DFT results

Compound  System  Method  Remark  ΔETS vs. DB⁰ + HF(g) [eV]
near-interface trivalent silicon (two N back bonds, one O back bond), Si2N2O on Si(001)  3.4 Å into the amorphous Si2N2O from interface 2, total charge 0, reaction: Si• + HF → Si-F + H  r2SCAN meta-GGA  one path at one site in one model; the released atom ends up bonded, not free; an end point may not be fully relaxed; more than one step, with one saddle converged; not checked against measurements  1.06